{"compound": "dissociation of adsorbed acac into adsorbed CH₃C(O)CHC(CH₂)O and H on Ru(101̄1)", "system": "acac: acetylacetonate", "method": "rev-vdW-DF2", "remark": "this method missed its lab check", "forward activation barrier from the adsorbed reactant [eV]": 0.14}
{"compound": "reaction Mo((CH3)3CN)2(N(CH3)2)2* → Mo((CH3)3CN)2(CH3NCH2)(N(CH3)2)* + H* on Mo(110) precovered with 4.6 NH per nm²", "system": "cell cross-section 1.75 nm^2", "method": "RPBE//rev-vdW-DF2", "remark": "the reactant is unbound in this method, so this means little", "forward activation barrier from the adsorbed reactant [eV]": 0.49}
{"compound": "elementary reaction Ni(CH₃N(CH₃)CH₂CHN(CH₃)CH₃)Cl₂* → NiCl₂* + CH₃N(CH₃)CH₂CHN(CH₃)CH₃* on the Si termination of NiSi₂(111)", "method": "r2SCAN+rVV10//rev-vdW-DF2", "remark": "the same calculation in rev-vdW-DF2 missed its lab check; the path may rise further; only an estimate, as no saddle converged", "forward activation barrier from the adsorbed reactant [eV]": 0.00}
{"compound": "reaction H2* → 2 H* on Ni/Si-terminated NiSi(111) precovered with 10.4 Si per nm²", "system": "cell cross-section 1.16 nm^2", "method": "RPBE//rev-vdW-DF2", "forward activation barrier from the adsorbed reactant [eV]": 0.43, "activation energy of the reverse reaction from the separately adsorbed products [eV]": 1.61, "transition-state energy relative to the gas-phase reactant [eV]": 0.45, "change in apparent activation energy relative to the clean surface, both measured from the gas phase [eV]": 0.16}
{"compound": "H-transfer step from adsorbed CHCH₂CH₂C to the Ir(111) surface, CHCH₂CH₂C* → CCH₂CH₂C* + H*", "method": "r2SCAN+rVV10//rev-vdW-DF2", "remark": "the same calculation in rev-vdW-DF2 missed its lab check; the saddle has no imaginary mode on a rigid slab; the top lies below the separated reactants or products", "forward activation barrier from the adsorbed reactant [eV]": -0.04}
{"compound": "Ti(NH₃)Br₄*-to-Ti(HBr)(NH₂)Br₃* step over the N/Ti-terminated TiN(100) facet", "method": "RPBE//rev-vdW-DF2", "remark": "further bonds break past the saddle", "forward activation barrier from the adsorbed reactant [eV]": 1.45}
{"compound": "the reaction CH3CH2CH2CH* → CH3CH2CH2C* + H* on Rh(111)", "method": "optB88-vdW//rev-vdW-DF2", "remark": "the same calculation in rev-vdW-DF2 missed its lab check", "forward activation barrier from the adsorbed reactant [eV]": 0.05}
{"compound": "reaction Ru(acac)2(CO)2* → Ru(acac)2(CO)* + CO* on Al-terminated RuAl(100)", "system": "acac: acetylacetonate", "method": "RPBE//rev-vdW-DF2", "remark": "the barrier may be far too high, as the path may not begin at the reactant's lowest pose", "forward activation barrier from the adsorbed reactant [eV]": 1.83, "transition-state energy relative to the gas-phase reactant [eV]": 0.29}